DFT results

compound  system  functional  remark  shortest bond from adsorbate I to surface Ru [Å]  longest C-H bond length within the adsorbate [Å]  C-C bond length within the adsorbate [Å]  C-I bond length within the adsorbate [Å]
CH3CH2I adsorbed on Ru(0001) already carrying 4.9 C2H5 adsorbates per square nanometre  supercell area of 1.02 nm²  rev-vdW-DF2  the layer has a lower arrangement that the search missed; the search may have missed a lower arrangement of the layer  2.77  1.10  1.51  2.35